When orthorhombic HfNi5P2 [Immm] is calculated with r2SCAN, the reflectivity for light of wavelength 450 nm is 39 %, the reflectivity for light of wavelength 550 nm is 50 %, the reflectivity for light of wavelength 633 nm is 54 % and the reflectivity for light of wavelength 650 nm is 55 %.
We ran r2SCAN on hexagonal YMg5 [P6/mmm] and found that its reflectivity for light of wavelength 450 nm is 70 %, its reflectivity for light of wavelength 550 nm is 70 %, its reflectivity for light of wavelength 633 nm is 68 % and its reflectivity for light of wavelength 650 nm is 67 %.
We ran r2SCAN on monoclinic Ta2Nb3 [C2/m] and found that its reflectivity for light of wavelength 450 nm is 51 %, its reflectivity for light of wavelength 550 nm is 47 %, its reflectivity for light of wavelength 633 nm is 51 % and its reflectivity for light of wavelength 650 nm is 53 %.
When tetragonal SrAu2ZnSi [I-4m2] is calculated with r2SCAN, the reflectivity for light of wavelength 450 nm is 70 %, the reflectivity for light of wavelength 550 nm is 62 %, the reflectivity for light of wavelength 633 nm is 57 % and the reflectivity for light of wavelength 650 nm is 57 %.
When trigonal LaMg2Sb2 [P-3m1] is calculated with r²SCAN+rVV10, the reflectivity for light of wavelength 450 nm is 38 %, the reflectivity for light of wavelength 550 nm is 37 %, the reflectivity for light of wavelength 633 nm is 31 % and the reflectivity for light of wavelength 650 nm is 30 %.
When orthorhombic NiIrPt2 [Cmmm] is calculated with r2SCAN, the reflectivity for light of wavelength 450 nm is 69 %, the reflectivity for light of wavelength 550 nm is 73 %, the reflectivity for light of wavelength 633 nm is 75 % and the reflectivity for light of wavelength 650 nm is 75 %.
We ran r2SCAN on orthorhombic SrCaGaGe [Amm2] and found that its reflectivity for light of wavelength 450 nm is 45 %, its reflectivity for light of wavelength 550 nm is 44 %, its reflectivity for light of wavelength 633 nm is 47 % and its reflectivity for light of wavelength 650 nm is 46 %.
We ran r2SCAN on Mo2Rh6Pt [C2/m] and found that its reflectivity for light of wavelength 450 nm is 72 %, its reflectivity for light of wavelength 550 nm is 72 %, its reflectivity for light of wavelength 633 nm is 72 % and its reflectivity for light of wavelength 650 nm is 71 %.
We ran r2SCAN on Ti2TaW [Imma] and found that its reflectivity for light of wavelength 450 nm is 48 %, its reflectivity for light of wavelength 550 nm is 49 %, its reflectivity for light of wavelength 633 nm is 53 % and its reflectivity for light of wavelength 650 nm is 55 %.
We ran r2SCAN on tetragonal Sc2Rh5B2As [P4/mbm] and found that its reflectivity for light of wavelength 450 nm is 48 %, its reflectivity for light of wavelength 550 nm is 51 %, its reflectivity for light of wavelength 633 nm is 51 % and its reflectivity for light of wavelength 650 nm is 51 %.
When cubic PuSb (plutonium monoantimonide) [Fm-3m] is calculated with r²SCAN+rVV10, the reflectivity for light of wavelength 450 nm is 33 %, the reflectivity for light of wavelength 550 nm is 38 %, the reflectivity for light of wavelength 633 nm is 40 % and the reflectivity for light of wavelength 650 nm is 40 %.
When PdSn3 [Cmce] is calculated with r2SCAN, the reflectivity for light of wavelength 450 nm is 70 %, the reflectivity for light of wavelength 550 nm is 70 %, the reflectivity for light of wavelength 633 nm is 70 % and the reflectivity for light of wavelength 650 nm is 70 %.